DFT results

AlH3(N(CH3)3) adsorbed on Mo(110) precovered with 3.6 N(CH3)2 per nm², surface cell area 1.12 nm² | rev-vdW-DF2 (remark: the layer rearranges into a higher form than its reference, and a lower one may exist; it may split as it lands) | smallest bond length between Al of the adsorbate and Mo of the surface: 2.56 Å | smallest bond length between H of the adsorbate and Mo of the surface: 1.84 Å | Al-N bond length of the adsorbed species: 2.05 Å | r<sub>max</sub>(C–N), adsorbate-internal bonds: 1.49 Å | r<sub>max</sub>(Al–H), adsorbate-internal bonds: 1.79 Å